Calculated properties

1. BaMgZnGa [#160]: r²SCAN Ba 5p electron count per atom (filled states) 6.0, centroid of the occupied Ba 5p PDOS (E_F = 0) -14.01 eV, Zn 3d electron count per atom (filled states) 10, centroid of the occupied Zn 3d PDOS (E_F = 0) -7.42 eV, Ga 4s electron count per atom (filled states) 1.7, centroid of the occupied Ga 4s PDOS (E_F = 0) -6.04 eV
2. KCeCdCl₆ [#163]: r2SCAN+U K 3p electron count per atom (filled states) 6.0, occupied K 3p band centre relative to the VBM -12.97 eV, Ce 5d electron count per atom (filled states) 1.5, Ce 4f electron count per atom (filled states) 1.2, occupied Ce 4f band centre relative to the VBM -0.22 eV, Cd 4d electron count per atom (filled states) 10
3. Zr₄Co₃Rh [#6]: r²SCAN Zr 4d electron count per atom (filled states) 3.1, centroid of the occupied Zr 4d PDOS (E_F = 0) -2.26 eV, Co 3d electron count per atom (filled states) 7.9, centroid of the occupied Co 3d PDOS (E_F = 0) -1.79 eV, Rh 4d electron count per atom (filled states) 8.3, centroid of the occupied Rh 4d PDOS (E_F = 0) -3.11 eV
4. CsPuGeSe₃ [#11]: r2SCAN+rVV10 Cs 5p electron count per atom (filled states) 6.0, occupied Cs 5p band centre relative to the VBM -9.10 eV, Pu 6d electron count per atom (filled states) 2.0, Pu 5f electron count per atom (filled states) 5.3, occupied Pu 5f band centre relative to the VBM -0.70 eV, Ge 4s electron count per atom (filled states) 1.7
5. Th₂CmO₆ [#164]: r²SCAN Th 6d electron count per atom (filled states) 1.3, centroid of the occupied Th 6d PDOS (E_F = 0) -3.20 eV, Th 5f electron count per atom (filled states) 0.6, centroid of the occupied Th 5f PDOS (E_F = 0) -1.88 eV, Cm 6d orbital occupancy per atom 1.2, occupied Cm 6d band center relative to the Fermi level -3.11 eV
6. BaSr2Ga2Si2 [Immm]: r²SCAN Si 3p electron count per atom (filled states) 3.6, centroid of the occupied Si 3p PDOS (E_F = 0) -1.89 eV
7. Ag₂V₂O₇ [#15]: r²SCAN Ag 4d electron count per atom (filled states) 9.3, occupied Ag 4d band centre relative to the VBM -3.03 eV, V 3d electron count per atom (filled states) 2.9, occupied V 3d band centre relative to the VBM -3.82 eV, O 2p electron count per atom (filled states) 4.8, occupied O 2p band centre relative to the VBM -3.10 eV
8. La₃Cu₂Si₃ [#63]: r²SCAN La 5d electron count per atom (filled states) 2.2, centroid of the occupied La 5d PDOS (E_F = 0) -2.25 eV, La 4f electron count per atom (filled states) 0.2, centroid of the occupied La 4f PDOS (E_F = 0) -1.78 eV, Cu 3d electron count per atom (filled states) 9.7, centroid of the occupied Cu 3d PDOS (E_F = 0) -3.51 eV